{"formula": "low quartz (SiO2)", "case": "Sn-B pair (Sn_Si–B_Si), charge -1, atom: Sn with 4 O at 1.89 to 1.95 Å, part of the defect", "xc": "r2SCAN ΔSCF", "remark": "such values missed their lab check, which had only other elements", "Sn 3d core-level shift with respect to Sn_Si in the 0 charge state [eV]": -1.18, "Sn 3d initial-state CLS vs. Sn_Si (q = 0) [eV]": -1.12, "final-state component of the Sn 3d CLS (vs. Sn_Si with q = 0) [eV]": -0.06}
{"formula": "Re(0001) with 3.8 F per nm² on its terrace", "case": "etch step *ReF3 + *F → ReF4(g) (the Re is an adatom, and takes F from the terrace), 1.05 nm² cell", "xc": "RPBE//r2SCAN+rVV10", "remark": "not checked against measurements; a structure isn't fully relaxed; the path was followed in a higher electronic state", "activation energy from an intermediate [eV]": 0.61, "barrier for the reverse step, starting from the adsorbed products [eV]": 0.45}
{"formula": "unsupported 4-cation-layer slab model of the (0001) surface of α-Ga2O3 (corundum, R-3c)", "case": "clean slab, indexed to a 5.0 × 5.0 × 13.4 Å bulk cell", "xc": "one-shot HSE06 on r2SCAN+rVV10 orbitals and geometries", "remark": "not checked against measurements; the k-mesh can miss a band edge", "χ (bulk CBM, two-surface average) [eV]": 3.29}
{"formula": "initially bare wurtzite ZnO(10-10), after replacing 1.5 O per nm² by 2 Br each", "case": "1.34 nm² cell", "xc": "r2SCAN+rVV10", "remark": "from a provisional projection", "ICOHP(Br-Zn), mean for added Br bonded to 2 Zn [eV]": -1.66, "mean Br-Zn bond order (ICOBI) for added Br bonded to 2 Zn": 0.30}
{"formula": "gas-phase dissociative ionization e⁻ + Ta(NEt)H3 → Ta(NEt)H2 + H⁺ + 2 e⁻", "xc": "ωB97M-V//ωB97X-D3(BJ)", "remark": "not checked against measurements", "thermodynamic energy threshold E_thr at 0 K [eV]": 16.87}
{"formula": "baddeleyite (ZrO2)", "case": "F replacing O (F_O), charge 0, spin 1/2, on the O site with 3 Zr at a mean 2.09 Å, about C1 symmetry, nucleus: Zr with 7 O at 2.06 to 2.29 Å, 5.73 Å from the atom with the most spin", "xc": "r2SCAN on HSE06 geometries", "spin-up minus spin-down electron count in the atom's Voronoi cell [electrons]": 0.011}
{"formula": "otherwise H-covered Si(001)-2×1", "case": "band of the bend of SiH bonded to Ge and two Si (2 modes per cell) at the reacting site after the step GeH4(g) → GeH3* + H* (at the two atoms of one dimer (bare Si and bare Ge)), 2.4 nm² cell", "xc": "r2SCAN+rVV10", "remark": "the product may have lower forms", "intensity-weighted band center in the harmonic approximation [cm-1]": 623, "ν̃_harm with H replaced by ²H [cm-1]": 461}
{"formula": "the gas-phase dissociative ionization e⁻ + BMe2(SMe) → BMe2 + SMe⁺ + 2 e⁻", "xc": "ωB97M-V//ωB97X-D3(BJ)", "remark": "not checked against measurements", "thermodynamic energy threshold E_thr at 0 K [eV]": 13.79}
{"formula": "dissociative electron attachment to gas-phase ClNO2 yielding O⁻ and ClNO", "xc": "ωB97M-V//ωB97X-D3(BJ)", "remark": "not checked against measurements", "thermodynamic energy threshold E_thr at 0 K [eV]": 1.55}
{"formula": "bcc Mg", "xc": "DFT-PBEsol", "remark": "not checked against measurements; the phonons aren't converged; the lattice has imaginary phonons at 295 K in one or more functionals", "product of bulk resistivity and electron mean free path, ρ₀λ, for constant mean free path [×10⁻¹⁶ Ω m²]": 8.39}
{"formula": "dissociation of adsorbed CH3CO into adsorbed CH2CO and H on CO-precovered Ir(111) (7.8 CO per nm²)", "case": "slab area 1.03 × 10⁻¹⁴ cm² per cell", "xc": "rev-vdW-DF2", "remark": "the layer rearranges into a higher form than its reference, and a lower one may exist", "stretched C-H bond length in the TS geometry (bond breaking) [angstrom]": 1.59, "magnitude of the TS imaginary frequency with the slab atoms held fixed [cm-1]": 730, "Q_ads^TS (Bader, net) [e]": -0.33, "change in forward activation energy on including zero-point energy [eV]": -0.13}
{"formula": "MoP", "sg": "P-6m2", "case": "neutral Mo-site vacancy (V_Mo)", "xc": "optB86b-vdW on r2SCAN geometries", "remark": "not checked against measurements", "formation energy referenced to bulk Mo [eV]": 2.24}
{"formula": "BH(CF3)⁻ + H dissociation channel of electron attachment to an isolated BH2(CF3) molecule", "xc": "PBE0-D3(BJ)//ωB97X-D3(BJ)", "remark": "not checked against measurements; a ground state's spin is unsure", "thermodynamic energy threshold E_thr at 0 K [eV]": 3.09}
{"formula": "amorphous phase of In-Ga-Zn-O with 2:1:1 cation stoichiometry", "case": "O atom (bonded to 1 In, 1 Ga and 2 Zn; 2.96 Å from the defect) at an O vacancy holding one H (charge +1; as H on metal; the missing O was bonded to 1 In, 1 Ga and 1 Zn; nearest metals Zn at 1.7 Å, In at 2.1 Å, Ga at 2.5 Å, Ga at 3.0 Å and Zn at 3.6 Å)", "xc": "DFT-r2SCAN", "remark": "not checked against measurements; a learned potential made the glass; includes a lasting rearrangement of the glass; without the cell's charged background, about 0.2 eV higher per unit of positive charge; with the core hole its sign may differ", "O 1s binding energy shift without final-state effects, relative to the O average in the defect-free film [eV]": 0.03, "defect-induced initial-state shift in the O 1s binding energy of the same atom [eV]": 0.36}
{"formula": "freestanding (110)-oriented monoclinic Hf0.5Zr0.5O2 (P21/c) thin film with a thickness of 8 cation layers", "case": "ordered in alternate Hf and Zr planes, both in-plane lattice constants strained by +1.5%, zero adsorbate coverage", "xc": "r2SCAN+rVV10", "remark": "not checked against measurements", "layer-averaged cation Bader charge (cation layer 7, numbered from the side with the higher vacuum level) [e]": 2.65, "layer-averaged cation Bader charge (cation layer 8, numbered from the side with the higher vacuum level) [e]": 2.59}
{"formula": "reaction Rh(MeCp)(chd)* + O* → Rh(cyclo[CH2CHCHCHCHCH])(MeCp)* + OH* on Rh(111)", "case": "chd: 1,3-cyclohexadiene", "xc": "harmonic transition-state theory on r2SCAN+rVV10//rev-vdW-DF2", "remark": "the same calculation in rev-vdW-DF2 missed its lab check on barriers; the slab's lower magnetic state isn't used", "base-10 logarithm of the per-site forward rate constant in s⁻¹ at 200 °C and unit coverages": -0.4, "base-10 logarithm of the per-site forward rate constant in s⁻¹ at 300 °C and unit coverages": 1.9, "base-10 logarithm of the per-site forward rate constant in s⁻¹ at 400 °C and unit coverages": 3.5, "log10 kb (s⁻¹ per site, unit coverages) at 300 °C": -18.3}
{"formula": "Rh3Te8", "sg": "R-3", "case": "r2SCAN-optimized geometry", "xc": "LAK", "remark": "without dispersion, so weakly bound layers or chains may lie too far apart", "ballistic conductance per unit area across the (0001) plane [×10¹⁵ S/m²]": 0.103, "ballistic conductance per unit area across the (10-10) plane [×10¹⁵ S/m²]": 0.226, "ballistic conductance per unit area across the (11-20) plane [×10¹⁵ S/m²]": 0.225, "ballistic conductance per unit area across the (10-11) plane [×10¹⁵ S/m²]": 0.196}
{"formula": "Σ9 (114)[1-10] symmetric tilt grain boundary in bcc Nb", "xc": "PBEsol + Landauer transport", "remark": "the same calculation in r2SCAN missed its lab check; a lower structure may exist", "RA product [fΩ m²]": 0.662, "average electron reflection coefficient [%]": 56.2, "areal Landauer conductance [×10¹⁵ S/m²]": 0.8488}
{"formula": "cobalt on the Ru sublattice at the Σ3 (111)[1-10] symmetric tilt grain boundary in RuAl with the CsCl structure", "case": "segregant areal density 1.62 nm^-2", "xc": "r2SCAN + Landauer transport", "remark": "this method missed its lab check on pure metals' clean boundaries; the functionals differ widely on the added resistance; what a magnetic solute adds depends strongly on the functional; the functionals differ on the solute's moment; may not be converged", "solute-induced increase in specific grain boundary resistance [fΩ m²]": 0.11, "RA product [fΩ m²]": 1.61, "average electron reflection coefficient [%]": 69.2, "areal Landauer conductance [×10¹⁵ S/m²]": 0.4286}
{"formula": "single gas-phase pair of neutral Mn and Co atoms", "case": "different orbitals for different spins, lowest state found", "xc": "scalar-relativistic CCSD(T)", "remark": "unlike r2SCAN's", "Nα − Nβ at R = 0.25 Å": 2, "Nα − Nβ at R = 0.35 Å": 0.00, "Nα − Nβ at R = 1.3 Å": 0.00, "Nα − Nβ at R = 2 Å": 8}
{"formula": "amorphous In-Ga-Zn oxide (In:Ga:Zn = 1:1:2)", "case": "H atom (neighbours Zn at 1.66 Å (which has 4 O), Zn at 1.68 Å (4 O); nearest O at 2.49 and 2.65 Å) at interstitial H (charge -1; as H on metal; nearest metals Zn at 1.7 Å, Zn at 1.7 Å, Ga at 2.5 Å, Zn at 3.0 Å and Ga at 3.2 Å)", "xc": "DFT-r2SCAN", "remark": "such values missed their lab check, which had only other elements; a learned potential made the glass; usually not the lowest form at this charge", "²H NMR quadrupolar coupling parameter C_Q [MHz]": 0.064, "quadrupole asymmetry parameter η": 0.26}
{"formula": "borophosphosilicate glass with three B and two P to 14 Si (modelled as Si28B6P4O75)", "case": "reaction P-O + NH3 → P-NH2 + H-O of one molecule with one P-O bond, at one 1.56 Å bond picked for a low transition state, with the attacked P bonded to 4 O, and the leaving O to 1 B and 1 P at an angle of 110° to the bond, before the molecule comes", "xc": "r2SCAN+rVV10", "remark": "the glass is a bond-switching model", "Bader charge on the attacked P atom [e]": 3.74, "Bader effective charge of the departing O atom [e]": -1.58}
{"formula": "tetragonal (P42/nmc) Hf0.5Zr0.5O2 with Y on 6.25% of the cation sites and Ta on 6.25% of the cation sites", "case": "clamped to the polar phase's (001) plane at 0% biaxial strain, in its own lowest orientation, one quasi-random Hf14Zr14Y2Ta2O64 cell", "xc": "DFT-PBEsol", "remark": "not checked against measurements", "theoretical energy band gap (counting any defect levels) [eV]": 3.90}
{"formula": "La-doped wurtzite GaN with La on 8.33% of cation sites", "case": "σ = 0, single SQS configuration, Ga44La4N48", "xc": "DFT-HSE06", "remark": "not checked against measurements", "square of the thickness-mode electromechanical coupling factor kt [%]": 2.2}